compound & space group & method & remark & mixing enthalpy with respect to P6222 SiO2 and P6222 GeO2 [meV per atom] \\
\hline
Si2GeO6 & C222 & PBE & doubtful: it includes the strain energy of another functional's geometry & 6.697 \\